Simulation summary

triclinic FeAlW₂O₈ (space group P-1, triclinic) | r2SCAN+U and HSE06 | static εr 23
double perovskite NiMnSc₂O₆ | r2SCAN+U and HSE06 | static εr 20
orthorhombic Sr₂InGaO₅ (space group Cmc2₁, orthorhombic) | r2SCAN | static εr 13
beta-LiAsSe₂ | r2SCAN | static εr 15
monoclinic LuCu₂O₄ (space group C2/c, monoclinic) | r2SCAN and PBEsol+U | static εr 16
CdI2-type VI₂ | r2SCAN+U+rVV10 and HSE06 | static εr 5
tetragonal HgZnSe₂ (space group I-42d, tetragonal) | r2SCAN and r2SCAN+rVV10 | static εr 16
monoclinic VO₃ (space group C2/m, monoclinic) | r2SCAN+rVV10 and HSE06 | static εr 13
monoclinic CuMnP₂O₇ (space group C2, monoclinic) | r2SCAN+U and HSE06 | static εr 20
hexagonal K₃As (space group P6₃/mmc, hexagonal) | r2SCAN and r2SCAN+rVV10 | static εr 12
monoclinic Bi₂(SeO₃)₂(SeO₄) (space group C2/c, monoclinic) | r2SCAN | static εr 16
monoclinic BaFe(AsO₄)₂ (space group C2/m, monoclinic) | r2SCAN+U and HSE06 | static εr 13
monoclinic SrCuScSe₃ (space group P2₁/m, monoclinic) | r2SCAN | static εr 16
Zn3MnFe8O16 (space group P-4m2) | r2SCAN+U and HSE06 | static εr 16
triclinic La₃Re₂O₉ (space group P-1, triclinic) | r2SCAN | static εr 25
tetragonal ThNBr (space group P4/nmm, tetragonal) | r2SCAN and r2SCAN+rVV10 | static εr 20